Simulation summary

At the r²SCAN level, substitutional Sc on the Al site (ScAl) in cubic Ga$_7$AlAs$_8$ (F$\bar{4}$3m) (ordered alloy) shows a distance from the Sc atom to its nearest neighbour, As (charge 0) of 2.59 Å and a displacement of the Sc atom from the lattice site (charge 0) of 0.08 Å.